Calculated properties

Crystal & Space group & Theory & Remark & Result \\
\hline
CsO4Br & F-43m & SevenNet-l3i5 (machine-learned potential) & - & speed of sound (longitudinal, polycrystalline) 2.007 km/s; transverse sound velocity vt of the polycrystalline aggregate 0.962 km/s; elastic-constant Debye temperature TD 110.7 K \\
Pb5S4Se & R3m & DFT-PBEsol & without LO-TO splitting & ω_max(Γ) 244 1/cm \\